Calculations on KTa₃S₆ [P6̄2m, hexagonal] with DFT-PBEsol yield a shear modulus of 24 GPa and a modulus of elasticity in tension of 61 GPa.
With DFT (r2SCAN), we obtain for Na₂Ta₄O₁₁ [R3̄c, rhombohedral] a shear modulus of 57.9 GPa and a modulus of elasticity in tension of 156 GPa.
Calculations on Sr₃In₃Ga₂ [Cmcm, orthorhombic] with DFT (r2SCAN) yield a shear modulus of 28 GPa and a modulus of elasticity in tension of 67 GPa.
Calculations on Sr3MnTi2O9 [P-3m1] with r2SCAN+U yield a shear modulus of 124 GPa and a modulus of elasticity in tension of 305 GPa.
Calculations on TaMoN [P4/nmm, tetragonal] with DFT (r2SCAN) yield a shear modulus of 183.1 GPa and a modulus of elasticity in tension of 462 GPa.
Calculations on Sc₄C₃ [I4̄3d, cubic] with r2SCAN+rVV10 yield a shear modulus of 74 GPa and a modulus of elasticity in tension of 185 GPa.
With r2SCAN+rVV10, we obtain for CuIn₂AsSe₂ [I4̄m2, tetragonal] a shear modulus of 24 GPa and a modulus of elasticity in tension of 65 GPa.
With r2SCAN+U+rVV10, we obtain for CoMoTeO6 [P21212] a shear modulus of 36 GPa and a modulus of elasticity in tension of 92 GPa.
Calculations on ordered Hf₀.₅Zr₀.₅N [R3̄m, rhombohedral] with DFT (r2SCAN) yield a shear modulus of 160 GPa and a modulus of elasticity in tension of 400 GPa.
With DFT (r2SCAN), we obtain for NdFe₂Ge₂ [I4/mmm, tetragonal] a shear modulus of 55 GPa and a modulus of elasticity in tension of 140 GPa.
Calculations on Cd₄Te₂SeS [I4̄2m, tetragonal] with r2SCAN+rVV10 yield a shear modulus of 14 GPa and a modulus of elasticity in tension of 38 GPa.
With DFT (r2SCAN), we obtain for Hf5Ge3 [P63/mcm] a shear modulus of 83 GPa and a modulus of elasticity in tension of 208 GPa.
Calculations on Y5AlS4 [I4/m] with DFT (r2SCAN) yield a shear modulus of 53 GPa and a modulus of elasticity in tension of 130 GPa.
With DFT (r2SCAN), we obtain for Sr₄MoO₆ [R3̄c, rhombohedral] a shear modulus of 48 GPa and a modulus of elasticity in tension of 125 GPa.
With DFT (r2SCAN), we obtain for Sc₅HfN₆ [C2/m, monoclinic] a shear modulus of 177 GPa and a modulus of elasticity in tension of 421 GPa.
With DFT (r2SCAN), we obtain for jimboite (Mn₃(BO₃)₂) a shear modulus of 52 GPa and a modulus of elasticity in tension of 137 GPa.
With DFT (r2SCAN), we obtain for YZr₃Al₈ [R3m, rhombohedral] a shear modulus of 93 GPa and a modulus of elasticity in tension of 219 GPa.
With DFT (r2SCAN), we obtain for Cu₂BeSnTe₄ [I4̄, tetragonal] a shear modulus of 27 GPa and a modulus of elasticity in tension of 70 GPa.
With DFT (r2SCAN), we obtain for LuMnSi [Pnma, orthorhombic] a shear modulus of 67 GPa and a modulus of elasticity in tension of 162 GPa.
With DFT (r2SCAN), we obtain for ScZnIn [P6̄2m, hexagonal] a shear modulus of 41 GPa and a modulus of elasticity in tension of 104 GPa.
With DFT (r2SCAN), we obtain for Zn6VO4(PO4)3 [P1] a shear modulus of 24 GPa and a modulus of elasticity in tension of 58 GPa.
Calculations on Na₄Ca₂MgGe₂N₆ [C2/m, monoclinic] with DFT (r2SCAN) yield a shear modulus of 53 GPa and a modulus of elasticity in tension of 133 GPa.
Calculations on K₂Mg₃Ge₅O₁₄ [P1̄, triclinic] (nonmagnetic calculation) with r2SCAN+U yield a shear modulus of 50.4 GPa and a modulus of elasticity in tension of 127 GPa.
Calculations on orthorhombic InVO₄ with r2SCAN+rVV10 yield a shear modulus of 45 GPa and a modulus of elasticity in tension of 116 GPa.